Calculated properties

According to DFT (PBEsol), hexagonal Ni<sub>3</sub>CuIn<sub>2</sub> [P-6m2] (cell parameters taken from Ni<sub>3</sub>AgIn<sub>2</sub>) has a ⟨d<sub>NN</sub>⟩ of 2.530 angstrom and an average of the 6 shortest interatomic distances from the Cu site of 2.587 angstrom.

According to DFT (PBEsol), RuP2 [Pnnm] (on the lattice of RuAs2) has a ⟨d<sub>NN</sub>⟩ of 2.425 angstrom and an average of the 4 shortest interatomic distances from the P site of 2.452 angstrom.

According to DFT (PBEsol), alpha-hafnium (applied [1-100]–[11-20] shear of +4.5%) has a ⟨d<sub>NN</sub>⟩ of 3.087 angstrom, a distance from hafnium to the closest atom in its first coordination shell of 3.087 angstrom and a maximum distance from Hf to its first-shell neighbors of 3.221 angstrom.

At the DFT (PBEsol) level, hexagonal ordered Zr<sub>0.5</sub>Hf<sub>0.5</sub>C [P-6m2] (cell parameters taken from ZrWC<sub>2</sub>) shows a ⟨d<sub>NN</sub>⟩ of 2.235 angstrom and an average of the 6 shortest interatomic distances from the Hf site of 2.229 angstrom.

According to DFT (PBEsol), GeSi3 [P-4m2] (+3% shear strain between [110] and [001]) has a ⟨d<sub>NN</sub>⟩ of 2.361 angstrom, a distance from silicon to the closest atom in its first coordination shell of 2.351 angstrom and a maximum distance from Si to its first-shell neighbors of 2.409 angstrom.

At the DFT (PBEsol) level, w-boron nitride (applied [11-20]–[0001] shear of +1.5%) shows a ⟨d<sub>NN</sub>⟩ of 1.555 angstrom, a distance from boron to the closest atom in its first coordination shell of 1.555 angstrom and a maximum distance from B to its first-shell neighbors of 1.575 angstrom.

At the DFT (PBEsol) level, antifluorite disodium sulfide ((110)-plane biaxial strain: +3%, cell clamped out of plane) shows a ⟨d<sub>NN</sub>⟩ of 2.848 angstrom, a distance from sulfur to the closest atom in its first coordination shell of 2.848 angstrom and a maximum distance from S to its first-shell neighbors of 2.891 angstrom.

According to DFT (PBEsol), hexagonal KZnAs [P6<sub>3</sub>/mmc] (+1.5% strain along the [0001] axis, no transverse cell relaxation) has a ⟨d<sub>NN</sub>⟩ of 2.795 angstrom, a distance from arsenic to the closest atom in its first coordination shell of 2.423 angstrom and a maximum distance from As to its first-shell neighbors of 2.423 angstrom.

At the DFT (PBEsol) level, tetragonal TiCu [P4/mmm] (cell parameters taken from MoCu) shows a ⟨d<sub>NN</sub>⟩ of 2.555 angstrom and an average of the 12 shortest interatomic distances from the Ti site of 2.669 angstrom.

At the DFT (r2SCAN) level, tetragonal RuIrSi<sub>2</sub> [P4/mmm] (cell parameters taken from RuCoSi<sub>2</sub>) shows a ⟨d<sub>NN</sub>⟩ of 2.451 angstrom and an average of the 8 shortest interatomic distances from the Ir site of 2.474 angstrom.

According to DFT (PBEsol), hexagonal V<sub>3</sub>N [P6<sub>3</sub>22] (cell parameters taken from Ni<sub>3</sub>N) has a ⟨d<sub>NN</sub>⟩ of 1.867 angstrom and an average of the 2 shortest interatomic distances from the V site of 1.867 angstrom.

At the DFT (PBEsol) level, half-Heusler YNiSb (+3% strain along the [001] axis, no transverse cell relaxation) shows a ⟨d<sub>NN</sub>⟩ of 2.743 angstrom, a distance from antimony to the closest atom in its first coordination shell of 2.743 angstrom and a maximum distance from Sb to its first-shell neighbors of 2.743 angstrom.

At the DFT (PBEsol) level, cubic LiRhAl<sub>2</sub> [Fm-3m] (cell parameters taken from LiRhGa<sub>2</sub>) shows a ⟨d<sub>NN</sub>⟩ of 2.594 angstrom and an average of the 8 shortest interatomic distances from the Al site of 2.594 angstrom.

At the DFT (PBEsol) level, hexagonal YGa<sub>2</sub> [P6/mmm] (cell parameters taken from YSi<sub>2</sub>) shows a ⟨d<sub>NN</sub>⟩ of 2.584 angstrom and an average of the 3 shortest interatomic distances from the Ga site of 2.351 angstrom.

At the DFT (r2SCAN) level, hexagonal tantalum monocarbide [P-62m] (cell parameters taken from TaN) shows a ⟨d<sub>NN</sub>⟩ of 2.124 angstrom and an average of the 5 shortest interatomic distances from the C site of 2.140 angstrom.

At the DFT (r2SCAN) level, hexagonal Ta<sub>2</sub>VN<sub>3</sub> [P-6m2] (cell parameters taken from Ta<sub>2</sub>NbN<sub>3</sub>) shows a ⟨d<sub>NN</sub>⟩ of 2.213 angstrom and an average of the 6 shortest interatomic distances from the V site of 2.175 angstrom.

At the DFT (PBEsol) level, α-germanium monotelluride ((0001)-plane biaxial strain: -3%, cell clamped out of plane) shows a ⟨d<sub>NN</sub>⟩ of 2.791 angstrom, a distance from germanium to the closest atom in its first coordination shell of 2.791 angstrom and a maximum distance from Ge to its first-shell neighbors of 3.040 angstrom.

According to DFT (PBEsol), aluminum antimonide ((001)-plane biaxial strain: +1.5%, cell clamped out of plane) has a ⟨d<sub>NN</sub>⟩ of 2.692 angstrom, a distance from aluminum to the closest atom in its first coordination shell of 2.692 angstrom and a maximum distance from Al to its first-shell neighbors of 2.692 angstrom.

At the DFT (PBEsol) level, D022-TiGa3 [I4/mmm] (+1% biaxial strain in the (001) plane, other dimensions held) shows a ⟨d<sub>NN</sub>⟩ of 2.675 angstrom, a distance from gallium to the closest atom in its first coordination shell of 2.675 angstrom and a maximum distance from Ga to its first-shell neighbors of 2.878 angstrom.

According to DFT (PBEsol), cubic Pd<sub>3</sub>Ti [Pm-3m] (cell parameters taken from Pd<sub>3</sub>Sn) has a ⟨d<sub>NN</sub>⟩ of 2.810 angstrom and an average of the 12 shortest interatomic distances from the Ti site of 2.810 angstrom.

At the DFT (PBEsol) level, cubic ordered Ga<sub>0.25</sub>Al<sub>0.75</sub>As [P-43m] (cell parameters taken from InAl<sub>3</sub>As<sub>4</sub>) shows a ⟨d<sub>NN</sub>⟩ of 2.501 angstrom and an average of the 4 shortest interatomic distances from the Ga site of 2.504 angstrom.

At the DFT (PBEsol) level, SrF2 [Fm-3m] (on the lattice of BaF2) shows a ⟨d<sub>NN</sub>⟩ of 2.655 angstrom and an average of the 8 shortest interatomic distances from the Sr site of 2.655 angstrom.

At the DFT (PBEsol) level, hcp Mg [P63/mmc] (+4.5% biaxial strain in the (10-10) plane, other dimensions held) shows a ⟨d<sub>NN</sub>⟩ of 3.218 angstrom, a distance from magnesium to the closest atom in its first coordination shell of 3.218 angstrom and a maximum distance from Mg to its first-shell neighbors of 3.325 angstrom.

According to DFT (PBEsol), tetragonal HfAl<sub>2</sub> [I4/mmm] (cell parameters taken from TiAl<sub>2</sub>) has a ⟨d<sub>NN</sub>⟩ of 2.763 angstrom and an average of the 12 shortest interatomic distances from the Hf site of 2.851 angstrom.